Computed values

r²SCAN run on ScTaNi₂Pt₄ (No. 25) finished: Drude plasma frequency = 3.09 eV, RMS Fermi velocity = 3.16 ×10⁵ m/s, ρ·λ = 18.1 ×10⁻¹⁶ Ω m², ωp,min = 2.63 eV, max. plasma freq. = 3.46 eV, product of bulk resistivity and mean free path (ρ0λ) along the optimal axis = 13.8 ×10⁻¹⁶ Ω m²
r2SCAN+rVV10 run on BaAu2AsSe4 (I222) finished: Drude plasma frequency = 1.69 eV, RMS Fermi velocity = 2.64 ×10⁵ m/s, ρ·λ = 48.5 ×10⁻¹⁶ Ω m², ωp,min = 1.41 eV, max. plasma freq. = 2.02 eV, product of bulk resistivity and mean free path (ρ0λ) along the optimal axis = 33.1 ×10⁻¹⁶ Ω m²
r²SCAN run on YMo₂Fe₂ (No. 139) finished: Drude plasma frequency = 3.67 eV, RMS Fermi velocity = 3.32 ×10⁵ m/s, ρ·λ = 12.9 ×10⁻¹⁶ Ω m², ωp,min = 3.22 eV, max. plasma freq. = 3.88 eV, product of bulk resistivity and mean free path (ρ0λ) along the optimal axis = 11.8 ×10⁻¹⁶ Ω m²
r²SCAN run on Zr₄Pd₂In₅ (No. 10) finished: Drude plasma frequency = 2.64 eV, RMS Fermi velocity = 3.50 ×10⁵ m/s, ρ·λ = 26.7 ×10⁻¹⁶ Ω m², ωp,min = 1.89 eV, max. plasma freq. = 3.59 eV, product of bulk resistivity and mean free path (ρ0λ) along the optimal axis = 15.0 ×10⁻¹⁶ Ω m²
r²SCAN run on Sc8Au2C3N3 (P-3m1) finished: Drude plasma frequency = 2.71 eV, RMS Fermi velocity = 2.96 ×10⁵ m/s, ρ·λ = 23.0 ×10⁻¹⁶ Ω m², ωp,min = 0.54 eV, max. plasma freq. = 3.29 eV, product of bulk resistivity and mean free path (ρ0λ) along the optimal axis = 15.7 ×10⁻¹⁶ Ω m²
r²SCAN run on Ni₇ZnP₂ (No. 139) finished: Drude plasma frequency = 4.08 eV, RMS Fermi velocity = 3.88 ×10⁵ m/s, ρ·λ = 12.8 ×10⁻¹⁶ Ω m², ωp,min = 3.90 eV, max. plasma freq. = 4.42 eV, product of bulk resistivity and mean free path (ρ0λ) along the optimal axis = 11.1 ×10⁻¹⁶ Ω m²
r²SCAN run on Mg₂Pt₉Zn (No. 123) finished: Drude plasma frequency = 5.76 eV, RMS Fermi velocity = 4.49 ×10⁵ m/s, ρ·λ = 7.56 ×10⁻¹⁶ Ω m², ωp,min = 5.28 eV, max. plasma freq. = 5.99 eV, product of bulk resistivity and mean free path (ρ0λ) along the optimal axis = 7.08 ×10⁻¹⁶ Ω m²
r²SCAN run on Sc₅CoIn₄ (No. 123) finished: Drude plasma frequency = 3.76 eV, RMS Fermi velocity = 5.12 ×10⁵ m/s, ρ·λ = 20.5 ×10⁻¹⁶ Ω m², ωp,min = 2.67 eV, max. plasma freq. = 4.20 eV, product of bulk resistivity and mean free path (ρ0λ) along the optimal axis = 16.6 ×10⁻¹⁶ Ω m²
r²SCAN run on Y₂Au₂Al (No. 127) finished: Drude plasma frequency = 4.36 eV, RMS Fermi velocity = 5.07 ×10⁵ m/s, ρ·λ = 14.2 ×10⁻¹⁶ Ω m², ωp,min = 3.67 eV, max. plasma freq. = 5.48 eV, product of bulk resistivity and mean free path (ρ0λ) along the optimal axis = 8.56 ×10⁻¹⁶ Ω m²
r²SCAN run on Bi₂CdRhO₆ (No. 146) finished: Drude plasma frequency = 0.72 eV, RMS Fermi velocity = 1.54 ×10⁵ m/s, ρ·λ = 155 ×10⁻¹⁶ Ω m², ωp,min = 0.50 eV, max. plasma freq. = 0.81 eV, product of bulk resistivity and mean free path (ρ0λ) along the optimal axis = 127 ×10⁻¹⁶ Ω m²
r²SCAN run on MgTi₄Ir₅ (No. 123) finished: Drude plasma frequency = 3.86 eV, RMS Fermi velocity = 3.85 ×10⁵ m/s, ρ·λ = 15.2 ×10⁻¹⁶ Ω m², ωp,min = 3.35 eV, max. plasma freq. = 4.10 eV, product of bulk resistivity and mean free path (ρ0λ) along the optimal axis = 13.9 ×10⁻¹⁶ Ω m²
r²SCAN run on DyZn (Pm-3m) finished: Drude plasma frequency = 4.32 eV, RMS Fermi velocity = 3.87 ×10⁵ m/s, ρ·λ = 11.4 ×10⁻¹⁶ Ω m², current spin polarisation P = -2 %
r²SCAN run on Am₄Pd₃Cu (No. 25) finished: Drude plasma frequency = 3.07 eV, RMS Fermi velocity = 4.01 ×10⁵ m/s, ρ·λ = 23.3 ×10⁻¹⁶ Ω m², ωp,min = 2.91 eV, max. plasma freq. = 3.16 eV, product of bulk resistivity and mean free path (ρ0λ) along the optimal axis = 21.9 ×10⁻¹⁶ Ω m²
r²SCAN run on PdSe₂ (No. 60) finished: Drude plasma frequency = 2.58 eV, RMS Fermi velocity = 2.96 ×10⁵ m/s, ρ·λ = 23.9 ×10⁻¹⁶ Ω m², ωp,min = 2.44 eV, max. plasma freq. = 2.69 eV, product of bulk resistivity and mean free path (ρ0λ) along the optimal axis = 21.8 ×10⁻¹⁶ Ω m²
r2SCAN+U run on SrCa₇Mn₇TiO₂₂ (No. 8) finished: Drude plasma frequency = 1.55 eV, RMS Fermi velocity = 4.33 ×10⁵ m/s, ρ·λ = 93.3 ×10⁻¹⁶ Ω m², ωp,min = 0.78 eV, max. plasma freq. = 2.43 eV, product of bulk resistivity and mean free path (ρ0λ) along the optimal axis = 41.1 ×10⁻¹⁶ Ω m²
r²SCAN run on RhPt₃ (No. 221) finished: Drude plasma frequency = 7.61 eV, RMS Fermi velocity = 4.90 ×10⁵ m/s, ρ·λ = 4.81 ×10⁻¹⁶ Ω m², current spin polarisation P = -7 %